First-principles data

crystal  symmetry  case  functional  remark  result
ZrC  Fm-3m  Vac_{C} (q = 0), chemical-potential range limited by precipitation of the pure elements or by vacancies forming spontaneously, without other compounds as competing phases  PBEsol on r2SCAN geometries  not checked against measurements  energy of formation at Zr-rich chemical potentials 0.00 eV; energy of formation at C-rich chemical potentials 0.97 eV
the reaction 3 Mo((CH3)3CN)2(N(CH3)2)2(g) + SiH3CH3(g) → Mo3Si(s) + 6 CH3C(CH2)CH3(g) + 6 CH3NCH2(g) + HCN(g) + 17/2 H2(g) + 5/2 N2(g)  -  -  RPBE//rev-vdW-DF2  this method missed its lab check, putting depositions too far uphill  reaction energy (electronic) 8.67 eV; Gibbs reaction energy at 200 °C, all gases at 1 bar each -7.65 eV; Gibbs reaction energy at 300 °C, all gases at 1 bar each -10.53 eV; Gibbs reaction energy at 400 °C, all gases at 1 bar each -13.41 eV
gas-phase dissociative electron attachment e⁻ + Ru(acac)2 → Ru(acac)⁻ + acac  -  acac: acetylacetonato  r2SCAN-D4//ωB97X-D3(BJ)  not checked against measurements  thermochemical threshold E_th(0 K) 3.94 eV
reaction Ti(N(CH3)2)2(CH3)Cl* + H* → Ti(N(CH3)2)2Cl* + CH4* on Al-terminated Al3Ti(110)  -  -  RPBE//rev-vdW-DF2  this method puts whole depositions too far uphill  ΔE_rxn (species adsorbed separately) -1.21 eV
Mo/TiN/Mo sandwich with bcc (110) leads and ~10 Å of melt-quenched TiN  -  3 small samples computed, value for the lowest in energy, bottom layer written first and top layer last, close-packed atomic rows parallel  r2SCAN + Landauer transport  this method missed its lab check on sharp joins of pure metals; a learned potential made the glass; the film has reacted with the leads  specific resistance for spin-up electrons 8.16 fΩ m²; spin-down areal resistance 8.23 fΩ m²
wurtzite-type ZnO with cadmium substituted on 41.7% of the cation sites  -  zero stress, one Zn28Cd20O48 SQS supercell, coherent switching path through the planar layered-hexagonal structure  PBEsol  not checked against measurements  switching barrier E_b 88.6 meV per formula unit; end-point energy difference of the switching path (final minus initial) at fixed dopant arrangement -1.0 meV per formula unit
gaseous PtHMe3  -  name: hydridotrimethylplatinum  ωB97M-V//ωB97X-D3(BJ)  not checked against measurements  IE_v 8.45 eV; ionization energy (adiabatic) 7.77 eV; VEA 0.58 eV; AEA 1.62 eV; E(neutral) − E(anion) at the anion's equilibrium geometry 2.56 eV
an O vacancy holding two H in amorphous In-Ga-Zn oxide (In:Ga:Zn = 5:1:6)  -  -  r2SCAN  a learned potential made the glass; not checked against measurements; the RPA puts such levels lower in energy; some of its traps are shallow in r2SCAN, and may ionise in a larger cell  std. dev. of the charge-state transition level ε(+2/0) over sites 0.20 eV; SD of the (+2/0) CTL over sites, with any downhill hop taken in both charge states 0.25 eV
O vacancy with added H near the interface of amorphous Al2O3 on β-Ga2O3(-201)  -  1.1 Å into the β-Ga2O3 from interface 1  HSE06  one site in one model  net spin moment of the cell at charge +1 0.00 Bohr magnetons; H–Ga bond length, the shortest bond of the H atom, in charge state +1 1.735 angstrom; intrinsic atomic orbital (IAO) partial charge of H in charge state +1 -0.16 e
Co + Mo system (two neutral atoms in free space)  -  lowest state found, E(AB) − E(A) − E(B)  scalar-relativistic LDA  not checked against measurements  pair interaction energy at an interatomic distance of 0.25 Å 11443.5 eV; pair interaction energy at an interatomic distance of 0.3 Å 7374.8 eV; pair interaction energy at an interatomic distance of 0.35 Å 4930.5 eV; pair interaction energy at an interatomic distance of 0.4 Å 3431.8 eV; pair interaction energy at an interatomic distance of 0.45 Å 2444.0 eV; pair interaction energy at an interatomic distance of 0.5 Å 1784.1 eV
HBr/In0.5Ga0.5As(110) adsorption system with a bare substrate  -  coverage 0.69 per nm², reacted: split into Br (on In) and H (on As), 1 Br-H bond opened  RPBE-D3//r2SCAN+rVV10  the same calculation in r2SCAN+rVV10 missed its lab check; the alloy is an ordered stand-in; other products may be lower  adsorption energy with surface reaction, referenced to the gas-phase molecule (exothermic negative) -1.18 eV
α-quartz SiO2  P3221  Cu on Si's site, charge -2, spin 1/2, about C2 symmetry, nucleus: Cu with 4 O at 1.87 to 1.93 Å, part of the defect and with the most spin  PBEsol on HSE06 geometries  transition-metal guests' couplings missed their lab check; much of the isotropic part may be the PAW potential's error; the orbital term is left out, and may be large  A_iso(⁶³Cu) -160 MHz
brookite TiO2 with 1 Ti replaced by Ge in a cell of 16 formula units  -  vanishing stress tensor  PBEsol  the same calculation in r2SCAN+rVV10 missed its lab check; these methods wrongly put other TiO2 phases below rutile; the brookite cell's phonons weren't tested  energy with the rutile phase taken as zero -30.5 meV per formula unit
aqueous-phase scission of the germanium–oxygen bond in Ge(OH)2F-OGe(OH)3 (a molecular model for GeO2) by HCl  -  3 additional explicit water molecules, 1 M preassociated etchant, associative pathway  ωB97M-V/SMD//B3LYP-D4  this method missed its lab check  product complex (PC) electronic energy relative to infinitely separated reactants -69.9 kJ mol⁻¹
gaseous MoO2Cl(SMe2)  -  name: chloro(dimethyl sulfide)dioxomolybdenum  ωB97M-V//ωB97X-D3(BJ)  not checked against measurements  AEA 1.66 eV
amorphous Al2O3 with 7.2×10¹⁴ OH/cm²  -  reaction C6H15OSi* + H* → C6H16OSi at a full inhibitor layer of butyl(dimethylamino)dimethylsilane (bound by SiMe2(nBu)(NMe2) + H* → SiC6H15* + C2H7N; 2.7 per nm²), cell footprint 1.11 nm²  transition-state theory on ωB97M-V//r2SCAN+rVV10  r2SCAN+rVV10 missed its lab check on layers' densities and losses; one patch of a glass that a learned potential made; the slab has a lower form  forward activation energy from the Arrhenius equation at 250 °C 0.42 eV; log10 of the forward reaction rate constant in s⁻¹, T = 250 °C 8.8; log10 k_r (reverse reaction, k_r in s⁻¹) at 250 °C 11.3; Arrhenius activation energy for product desorption into the gas phase at 250 °C 1.27 eV; lg(k_des/s⁻¹) for gaseous product desorption, T = 250 °C 7.2
CH2NH/NbSi2(10-12) (Si-terminated)  -  -  detailed balance with unit sticking on r2SCAN+rVV10//rev-vdW-DF2  the same calculation in rev-vdW-DF2 missed its lab check on binding energies  log10 of the rate constant for desorption in s⁻¹ at 200 °C -3.6; log10 of the rate constant for desorption in s⁻¹ at 300 °C 0.2; log10 of the rate constant for desorption in s⁻¹ at 400 °C 2.8
the aqueous equilibrium [B(OH)3] + C2H5NO2 ⇌ [B(C2H4NO2)(OH)2] + H2O  -  ligand, in any protonation state: glycinate  DLPNO-CCSD(T)/CBS//B3LYP-D4 plus ωB97M-V/SMD solvation with no outer waters  not checked against measurements, and ωB97M-V/SMD's mean absolute error on binding constants is 8.1 log units  log10(K_eq) at T = 25 °C -1.0
the gas-phase dissociative electron attachment e⁻ + (SiF3)2O → SiF3O + SiF3⁻  -  parent molecule: hexafluorodisiloxane  CCSD(T)//ωB97X-D3(BJ)  not checked against measurements  thermochemical threshold E_th(0 K) 4.15 eV
formation of AlH2* and N(CH3)2* from AlH2(N(CH3)2)* on the RuAl(100) surface terminated by Al atoms  -  -  harmonic transition-state theory on RPBE//rev-vdW-DF2  -  log10 of the rate constant of the forward reaction in s⁻¹ at 200 °C 2.2; log10 of the rate constant of the forward reaction in s⁻¹ at 300 °C 4.1; log10 of the rate constant of the forward reaction in s⁻¹ at 400 °C 5.4; log10 of the backward rate constant in site⁻¹ s⁻¹ at 300 °C and unit coverages 8.6; log10 of the reactive sticking probability at 300 °C 0.0
oxygen interstitial in a-InGaZnO4  -  at a site where it rests at charge 0 as a peroxide ion, with O bonded to In at 2.15 Å, Ga at 2.20 Å, In at 2.30 Å, and O bonded to Ga at 1.95 Å, Zn at 2.13 Å  DD-PBE0  a learned potential made the glass; not checked against measurements, and a related check on crystals missed; one site in one model; includes a lasting rearrangement of the glass  transition level ε(2−/0) measured down from the CBM 1.09 eV; transition level ε(2−/0) measured from the VBM 2.26 eV
gas-phase silylation reaction CuCl + SiH2Cl2 → Cu(SiHCl2) + HCl  -  -  ωB97M-V//ωB97X-D3(BJ)  not checked against measurements  ΔH of reaction at 298 K 60.4 kJ mol⁻¹; Gibbs free energy of reaction at 100 °C and 1 bar 59.6 kJ mol⁻¹; Gibbs free energy of reaction at 200 °C and 1 bar 59.4 kJ mol⁻¹; Gibbs free energy of reaction at 300 °C and 1 bar 59.2 kJ mol⁻¹; Gibbs free energy of reaction at 400 °C and 1 bar 58.9 kJ mol⁻¹
amorphous phase of In-Ga-Zn-O with 5:1:3 cation stoichiometry  -  In atom (bonded to 5 O; 3.74 Å from the defect) at interstitial H (charge -1; as a hydroxyl; nearest metals Zn at 2.7 Å, In at 2.8 Å, In at 2.8 Å, In at 2.8 Å and Zn at 2.9 Å)  HSE06 on r2SCAN geometries  such values missed their lab check, which had only other elements; a learned potential made the glass; it may ionize in a larger cell; metals trap two of the electrons, and in HSE06 such forms are almost never as stable as charge +1; includes a lasting rearrangement of the glass  quadrupole coupling constant C_Q of ¹¹⁵In 315 MHz
gaseous Mo(vinyl)F5  -  name: pentafluoro(vinyl)molybdenum  r2SCAN-D4//ωB97X-D3(BJ)  not checked against measurements  IE_v 10.98 eV; adiabatic IE with rearrangement upon ionization 8.67 eV; VEA 2.58 eV; AEA 3.29 eV; E(neutral) − E(anion) at the anion's equilibrium geometry 3.53 eV